{"compound": "Mo", "space_group": "#229", "system": "off-center substitutional C at the Mo site", "method": "LAK + defect scattering theory", "specific residual resistivity (dilute limit) [μΩ cm per at.%]": 9.10}
{"compound": "MoN/o-ZrO2/MoN stack in short circuit ((111)-oriented Pca2_1 film, Mo-terminated (0001) electrodes)", "system": "thickness 6 cation planes, NiAs-structured MoN strained in plane to the ferroelectric, atomically sharp interfaces, monodomain, polarization with respect to the cubic fluorite phase", "method": "r2SCAN+rVV10", "remark": "this method missed its lab check; includes any change in the interface's bonding", "change in electron Schottky barrier height on polarization reversal (P away from minus toward the electrode) [eV]": 0.21, "n-type SBH difference between polarization states (away from minus toward the electrode, scaled to large film thickness) [eV]": 0.24, "effective electrode screening length (λ_eff) [Å]": 0.033}
{"compound": "(2×1) Si(100) with one chlorine atom chemisorbed on each atom of the surface dimers", "system": "etch step (*Si)2(*SiCl)Si• + CHF3(g) → (*Si)2(*SiCl)SiF + CHF2(g) (the dangling bond taking F from CHF3), periodic slab with a lateral area of 1.18 nm²", "method": "r2SCAN+rVV10", "Si-F distance at the transition state (a bond that the reaction forms) [Å]": 1.92, "scissile F–C bond length in the transition structure [Å]": 1.70, "lower bound on the imaginary frequency of the transition state [1/cm]": 631}
{"compound": "SiF3I(ads) → SiF2I(ads) + F(ads) on Si-terminated C54-phase TiSi2(111)", "method": "optB88-vdW//rev-vdW-DF2", "remark": "not checked against measurements", "surface reaction energy ΔE, each adsorbate in its own cell [eV]": -0.32}